Relaxed structures from a DFT study of these cases:
- the reaction Mn* + Cl* + H2O(g) → Mn(OH)* + HCl(g) at a top Mn atom (originally bonded to 5 Cl) on MnCl2(10-14)
- the reaction Mn(OH)* + Cl* → Mn vacancy + MnCl(OH)(g) at a top Mn atom (originally bonded to 5 Cl) on MnCl2(10-14)
- the reaction Mn* + 2 Cl* → Mn vacancy + MnCl2(g) at a top Mn atom (originally bonded to 5 Cl) on MnCl2(10-14)
- the reaction Mn* + 2 Cl* + H2O(g) → Mn vacancy + MnCl(OH)(g) + HCl(g) at a top Mn atom (originally bonded to 5 Cl) on MnCl2(10-14)
- the etch reaction MnCl2(s) + H2O(g) → MnCl(OH)(g) + HCl(g) of bulk MnCl2 (R-3m)
- a top Mn atom (originally bonded to 5 Cl) carrying 1 OH (the surface has 1 Cl fewer) on MnCl2(10-14)

They can include metastable forms and reference structures, such as a clean host or a free molecule. Learned potentials proposed many of the starting structures, and made any amorphous part.

A slab (Cl47HMn24O, net moment 120 μB), relaxed in r2SCAN+rVV10 with the first 18 atoms held:
73
Lattice="13.1473 0 0 5.2802 12.0403 0 0 0 27.5" pbc="T T F"
Cl 13.055 0.14 6
Cl 2.979 2.147 6
Cl 6.051 4.154 6
Cl 9.121 6.161 6
Cl 12.193 8.168 6
Cl 15.264 10.174 6
Cl 8.175 0.903 6.336
Cl 11.246 2.909 6.336
Cl 14.317 4.916 6.336
Cl 4.241 6.923 6.336
Cl 7.312 8.93 6.336
Cl 10.383 10.937 6.336
Mn 10.707 0.38 6.488
Mn 13.779 2.386 6.488
Mn 3.703 4.393 6.488
Mn 6.774 6.4 6.488
Mn 9.845 8.407 6.488
Mn 12.916 10.414 6.488
Mn 8.005 1.136 8.832
Mn 11.069 3.18 8.812
Mn 14.171 5.166 8.831
Mn 4.094 7.186 8.838
Mn 7.164 9.158 8.838
Mn 10.201 11.177 8.838
Cl 10.549 0.671 8.935
Cl 5.529 1.574 8.867
Cl 13.576 2.65 8.935
Cl 8.6 3.58 8.868
Cl 3.515 4.687 8.921
Cl 11.695 5.601 8.871
Cl 6.588 6.677 8.919
Cl 14.765 7.611 8.861
Cl 9.666 8.688 8.918
Cl 4.696 9.644 8.875
Cl 12.723 10.704 8.922
Cl 7.71 11.613 8.874
H 12.887 0.396 10.896
Cl 2.938 2.13 11.324
Cl 6.036 4.145 11.348
Cl 9.134 6.148 11.348
Cl 12.208 8.174 11.35
Cl 15.297 10.208 11.325
Cl 7.937 1.231 11.38
Mn 5.447 1.651 11.434
Cl 11.031 3.232 11.372
Mn 8.537 3.673 11.44
Cl 14.116 5.265 11.38
Mn 11.641 5.688 11.447
Cl 4.045 7.307 11.381
Mn 14.724 7.719 11.428
Cl 7.125 9.218 11.389
Mn 4.674 9.803 11.439
Cl 10.111 11.269 11.38
Mn 7.571 11.699 11.44
O 5.399 11.855 11.57
Mn 12.887 0.397 13.577
Mn 2.779 2.421 13.763
Mn 5.861 4.421 13.787
Mn 8.945 6.433 13.787
Mn 12.027 8.449 13.789
Mn 15.095 10.469 13.764
Cl 5.316 1.893 13.922
Cl 8.4 3.899 13.93
Cl 11.485 5.911 13.933
Cl 14.558 7.932 13.918
Cl 4.462 9.94 13.94
Cl 7.533 11.946 13.939
Cl 10.536 0.702 14.061
Cl 13.554 2.672 14.059
Cl 3.513 4.657 14.284
Cl 6.598 6.662 14.281
Cl 9.68 8.674 14.285
Cl 12.754 10.694 14.285

A slab (Cl47HMn24O, net moment 120 μB), relaxed in r2SCAN+rVV10 with the first 18 atoms held:
73
Lattice="13.1473 0 0 5.2802 12.0403 0 0 0 27.5" pbc="T T F"
Cl 13.055 0.14 6
Cl 2.979 2.147 6
Cl 6.051 4.154 6
Cl 9.121 6.161 6
Cl 12.193 8.168 6
Cl 15.264 10.174 6
Cl 8.175 0.903 6.336
Cl 11.246 2.909 6.336
Cl 14.317 4.916 6.336
Cl 4.241 6.923 6.336
Cl 7.312 8.93 6.336
Cl 10.383 10.937 6.336
Mn 10.707 0.38 6.488
Mn 13.779 2.386 6.488
Mn 3.703 4.393 6.488
Mn 6.774 6.4 6.488
Mn 9.845 8.407 6.488
Mn 12.916 10.414 6.488
Mn 8.023 1.132 8.832
Mn 11.092 3.144 8.836
Mn 14.163 5.153 8.836
Mn 4.094 7.153 8.833
Mn 7.164 9.171 8.833
Mn 10.223 11.167 8.834
Cl 10.523 0.66 8.924
Cl 5.55 1.569 8.877
Cl 13.594 2.672 8.926
Cl 8.619 3.578 8.903
Cl 3.52 4.674 8.924
Cl 11.686 5.591 8.898
Cl 6.597 6.679 8.926
Cl 14.76 7.592 8.902
Cl 9.665 8.682 8.925
Cl 4.684 9.595 8.88
Cl 12.732 10.688 8.926
Cl 7.752 11.612 8.868
Cl 13.012 0.142 11.33
Cl 2.995 2.186 11.329
Cl 7.964 1.212 11.398
Mn 5.481 1.648 11.435
Cl 11.039 3.243 11.414
Cl 6.057 4.128 11.393
Cl 14.095 5.244 11.414
Cl 9.117 6.151 11.385
Cl 4.043 7.241 11.399
Cl 12.204 8.169 11.386
Cl 7.116 9.279 11.397
Mn 4.642 9.688 11.438
Cl 15.287 10.162 11.393
Cl 10.142 11.257 11.397
Mn 7.652 11.763 11.442
Mn 8.56 3.652 11.47
Mn 11.624 5.686 11.461
Mn 14.716 7.68 11.468
O 2.118 0.111 13.515
Mn 13.065 0.321 13.787
Mn 2.813 2.213 13.786
Mn 5.867 4.361 13.832
Mn 8.929 6.43 13.814
Mn 12.026 8.453 13.816
Mn 15.149 10.429 13.832
Cl 5.324 1.755 13.94
Cl 4.605 9.875 13.941
Cl 8.396 3.869 13.967
Cl 11.458 5.94 13.977
Cl 14.583 7.914 13.966
H 7.841 11.473 14.043
Cl 10.668 0.582 14.304
Cl 3.536 4.513 14.302
Cl 6.593 6.624 14.334
Cl 9.648 8.711 14.275
Cl 12.785 10.672 14.336
Cl 13.701 2.509 14.55

A slab (Cl47HMn24O, net moment 120 μB), relaxed in r2SCAN+rVV10 with the first 18 atoms held:
73
Lattice="13.1473 0 0 5.2802 12.0403 0 0 0 27.5" pbc="T T F"
Cl 13.055 0.14 6
Cl 2.979 2.147 6
Cl 6.051 4.154 6
Cl 9.121 6.161 6
Cl 12.193 8.168 6
Cl 15.264 10.174 6
Cl 8.175 0.903 6.336
Cl 11.246 2.909 6.336
Cl 14.317 4.916 6.336
Cl 4.241 6.923 6.336
Cl 7.312 8.93 6.336
Cl 10.383 10.937 6.336
Mn 10.707 0.38 6.488
Mn 13.779 2.386 6.488
Mn 3.703 4.393 6.488
Mn 6.774 6.4 6.488
Mn 9.845 8.407 6.488
Mn 12.916 10.414 6.488
Mn 8.019 1.142 8.833
Mn 11.09 3.14 8.831
Mn 14.162 5.151 8.83
Mn 4.087 7.163 8.834
Mn 7.159 9.164 8.833
Mn 10.23 11.171 8.836
Cl 10.524 0.661 8.925
Cl 5.547 1.575 8.888
Cl 13.591 2.67 8.923
Cl 8.619 3.587 8.896
Cl 3.516 4.677 8.926
Cl 11.682 5.59 8.877
Cl 6.591 6.679 8.924
Cl 14.754 7.592 8.896
Cl 9.664 8.68 8.924
Cl 4.681 9.6 8.889
Cl 12.734 10.696 8.927
Cl 7.757 11.601 8.879
Cl 13.069 0.132 11.33
Cl 2.984 2.132 11.328
Cl 7.957 1.231 11.402
Cl 11.035 3.245 11.405
Cl 6.051 4.161 11.364
Cl 14.093 5.237 11.405
Mn 11.612 5.702 11.425
Cl 9.112 6.161 11.384
Cl 4.027 7.254 11.406
Cl 12.199 8.175 11.383
Cl 7.101 9.25 11.4
Cl 15.26 10.173 11.364
Cl 10.181 11.261 11.4
Mn 5.475 1.667 11.468
Mn 8.546 3.67 11.463
Mn 14.707 7.687 11.466
Mn 4.629 9.705 11.466
Mn 7.697 11.696 11.451
Mn 12.926 0.53 13.767
Mn 2.672 2.42 13.771
Mn 5.8 4.414 13.799
Mn 8.934 6.394 13.826
Mn 12.055 8.431 13.824
Mn 15.123 10.507 13.799
Cl 5.298 1.926 13.95
Cl 11.515 5.855 13.937
Cl 4.46 9.97 13.947
Cl 7.564 11.906 13.939
Cl 8.397 3.898 13.956
Cl 14.562 7.924 13.956
O 13.821 2.318 14.052
H 13.294 3.123 14.091
Cl 10.575 0.735 14.269
Cl 3.429 4.656 14.269
Cl 6.572 6.639 14.309
Cl 12.774 10.692 14.311
Cl 9.711 8.614 14.355
